r2SCAN gives a Zn atom (neighbours O at 1.96, 1.98, 2.02 and 2.02 Å; nearest metal Zn at 3.08 Å; 4.09 Å from the defect) at an O vacancy holding one H (charge 0; as H on metal; the missing O was bonded to 2 In and 1 Ga; nearest metals Ga at 1.8 Å, In at 2.0 Å, In at 3.0 Å, Zn at 3.1 Å and In at 3.8 Å) in low-density amorphous InGaZnO4 (4.75 g/cm³) (remark: a learned potential made the glass; this form is never the stable one in HSE06) a s-projected atomic spin population (PAW sphere) of 0.001 electrons, a p component of the local spin magnetization in the PAW sphere of 0.003 electrons and an on-site d spin population (PAW sphere) of 0.006 electrons.

r2SCAN+rVV10 predicts that HfCl4 adsorbed on (101) face of α-cristobalite (SiO2) bearing 4.9 silicon–hydrogen bonds per square nanometer (1.63 nm² supercell) has a d_min(Cl_molecule–Si_surface) of 3.61 Å and a net molecular charge in the adsorbed state (Bader partitioning) of 0.01 e.

PBEsol ΔSCF on r2SCAN+rVV10 geometries gives an F atom (in CHF2; bonded to C; one of 2 alike) of reacted CF2 (turned into CHF2 (with H from the slab, on Si)) on H–Si(100)(2×1) with one Si–H bond per dimer atom (at a coverage of 0.85/nm²) (remark: not checked against measurements; other products may be lower) a F 1s core-level shift with respect to C-bound F in gaseous CF2 of -4.27 eV.

r2SCAN + Boltzmann transport with a constant mean free path predicts that maldonite (Au2Bi) (after r2SCAN structural relaxation) (remark: this method missed its lab check; the bands' parts of the mean Hall coefficient nearly cancel, so unequal scattering could change even its sign) has a single-band carrier concentration at 295 K from the absolute value of the mean R_H of 25.1 ×10²² cm⁻³ and a μ_H/λ at 295 K (mean free path λ in nm) of 0.110 cm2/V·s.